Simulation summary

We ran DFT (r2SCAN) on Sc impurity at the bcc-Mo Σ19(116)[1$\bar{1}$0] STGB (one solute per 0.61 nm² of GB, occupying the most loosely packed Mo site) (remark: this method missed its lab check) and found that its segregation energy from substitutional solution in bulk molybdenum (negative when the solute is bound) is -1.26 eV.